Ba4SrCaO6 (C2/m) | r²SCAN | formation energy referenced to the C2/m phases of Sr5CaO6 and Ba5CaO6: 11.26 meV atom⁻¹
Ba2Sr3CaO6 (C2) | GGA-PBEsol | formation energy referenced to the C2/m phases of Sr5CaO6 and Ba5CaO6: 16.98 meV atom⁻¹